DFT results

When CH3CH2C(O)CHCCCH* dissociation to CH2CH2C(O)CHCCCH* + H* at the (100) surface of iridium is calculated with harmonic transition-state theory on r2SCAN+rVV10//rev-vdW-DF2 (remark: the same calculation in rev-vdW-DF2 missed its lab check on barriers), the log10 of the rate constant of the forward reaction in s⁻¹ at 200 °C is 10.0, the log10 of the rate constant of the forward reaction in s⁻¹ at 300 °C is 10.4, the log10 of the rate constant of the forward reaction in s⁻¹ at 400 °C is 10.7 and the log10 of the site-normalized backward rate constant in s⁻¹ at unit coverages, 300 °C is 5.3.